First-principles data

Compound; Method; Remark; Energy of reaction with all species adsorbed separately [eV]
CH3C(C)OH* + O* -> CH3C(C)O* + OH* on Ru (0001); RPBE//rev-vdW-DF2; not checked against measurements; 0.68